r2SCAN on HSE06 geometries run on diamond cubic Si (space group #227), Ni on a lattice site (NiSi), charge +1, spin 1/2, about C3v symmetry, nucleus: Si with 4 Si at 2.35 to 2.37 Å, 5.99 Å from the atom with the most spin, mean of 3 alike (remark: sensitive to the k-mesh; the isotropic part lacks core polarization) finished: isotropic ²⁹Si hyperfine coupling a = -6.77 MHz, axial ²⁹Si hyperfine coupling b (A∥ = a + 2b) = -1.62 MHz